Computed values

We ran rev-vdW-DF2 on surface decomposition of Si3H8* to SiH3SiHSiH3* + H* on the Si termination of Mo5Si3(110) (remark: it probably has a faster way to split; a reactant or product has no intact minimum) and found that its Si-H bond length in the transition state (breaking bond) is 2.96 angstrom, its absolute value of the transition-state imaginary frequency, frozen slab is 566 cm^-1 and its net Bader charge of the adsorbate at the transition state is -1.09 e.

When the reaction Si3H8* → SiH3SiH2SiH2* + H* on Si-terminated tetragonal MoSi2(112) precovered with 3.6 (Cp) per nm² (supercell area of 1.65 nm²) is calculated with rev-vdW-DF2 (remark: the layer rearranges into a higher form than its reference, and a lower one may exist; the search may have missed a lower arrangement of the layer), the Si-H bond length in the transition state (breaking bond) is 1.75 angstrom, the absolute value of the transition-state imaginary frequency, frozen slab is 598 cm^-1, the net Bader charge of the adsorbate at the transition state is -0.17 e and the ZPE difference between transition state and initial state is -0.11 eV.